DFT (LDA) predicts that the Y₄MgTe₅ (100) surface [I4/m] (slab thickness = 9.6 Å) (remark: doubtful: it includes the strain energy of another functional's geometry) has a surface energy of 0.7 J/m².
DFT-r2SCAN gives the PdS (101) surface [P4₂/mmc] (slab thickness = 6.0 Å) a surface energy of 0.7 J/m².
PET-OMAD-S (machine-learned potential) predicts that the Sc₆As₂S (010) surface [C2/m] (slab thickness = 3.7 Å) has a surface energy of 1.3 J/m².
DFT-PBEsol predicts that the AlVO₃ (110) surface [P2₁/m] (slab thickness = 10.4 Å) (remark: not the ground state) has a surface energy of 0.9 J/m².
DFT-HSE06 predicts that the (010) surface of CaZn2Sb2 [Amm2] (12.9 Å film) (remark: doubtful: it includes the strain energy of another functional's geometry) has a surface energy of 0.5 J/m².
DFT-HSE06 predicts that the Cu₂MgSiSe₃Te (010) surface [Cm] (slab thickness = 16.3 Å) has a surface energy of 0.5 J/m².
MACE-MPA-0+D3(BJ) (machine-learned potential) gives the BaSiTe₃ (100) surface [P1̄] (slab thickness = 11.3 Å) a surface energy of 0.3 J/m².
r2SCAN+rVV10 predicts that the Ni₃TlO₆ (010) surface [C2/m] (slab thickness = 16.9 Å) (remark: doubtful: it includes the strain energy of another functional's geometry) has a surface energy of 1.1 J/m².
vdW-DF2 gives the Ag₂SrGeSi (100) surface [I4mm] (slab thickness = 8.7 Å) (remark: doubtful: it includes the strain energy of another functional's geometry) a surface energy of 0.7 J/m².
DFT-HSE06 predicts that the SnAuBa (112̄0) surface [P6̄m2] (slab thickness = 9.8 Å) (remark: doubtful: it includes the strain energy of another functional's geometry) has a surface energy of 0.7 J/m².
DFT (LDA) predicts that the (001) surface of Y2C [Fd-3m] (7.7 Å film) (remark: doubtful: it includes the strain energy of another functional's geometry) has a surface energy of 1.1 J/m².
PET-MAD-S 1.6 (machine-learned potential) predicts that the TaZrC₂ (100) surface [P4/nmm] (slab thickness = 8.0 Å) has a surface energy of 3.5 J/m².
DFT-PBEsol predicts that the Sn₂Ga₂In₃ (100) surface [C2/m] (slab thickness = 10.2 Å) has a surface energy of 0.5 J/m².
r2SCAN+rVV10 gives the ZrCdF₆ (001) surface [Fm3̄m] (slab thickness = 12.7 Å) a surface energy of 0.4 J/m².
rev-vdW-DF2 predicts that the (001) surface of YScN2 [I41/amd] (13.9 Å film) (remark: doubtful: it includes the strain energy of another functional's geometry) has a surface energy of 1.3 J/m².
DFT-r2SCAN predicts that the Au₂CaSi₂ (100) surface [I4/mmm] (slab thickness = 12.9 Å) has a surface energy of 1.0 J/m².
HISS predicts that the Ru₅ZrSc₄ (110) surface [P4/mmm] (slab thickness = 9.0 Å) (remark: doubtful: it includes the strain energy of another functional's geometry) has a surface energy of 2.3 J/m².
DFT-PBEsol gives the Sn₃Ru₂Ti₃ (101̄0) surface [P6̄2m] (slab thickness = 18.8 Å) a surface energy of 1.9 J/m².
SOGGA predicts that the Mn₃NaO₆ (010) surface [C2/m] (slab thickness = 16.9 Å) (remark: doubtful: it includes the strain energy of another functional's geometry) has a surface energy of 1.3 J/m².
DFT-PBEsol gives the high-pressure UO₃ (100) surface (slab thickness = 13.0 Å) a surface energy of 0.7 J/m².
DFT-PBEsol gives the ordered IrIn₀.₂Ga₀.₈ (110) surface [P4/mmm] (slab thickness = 6.3 Å) a surface energy of 1.7 J/m².
DFT-r2SCAN gives the Al₄Cu₂Ti₃ (001) surface [C2/m] (slab thickness = 13.5 Å) a surface energy of 1.8 J/m².
DFT (LDA) gives the ordered Ga₀.₇₅Al₀.₂₅P₀.₂₅As₀.₇₅ (112̄0) surface [P3m1] (slab thickness = 9.9 Å) (remark: doubtful: it includes the strain energy of another functional's geometry) a surface energy of 0.8 J/m².
DFT-HSE06 gives the Al₃Cu₂CoZrHf₂ (010) surface [Amm2] (slab thickness = 11.1 Å) (remark: doubtful: it includes the strain energy of another functional's geometry) a surface energy of 2.0 J/m².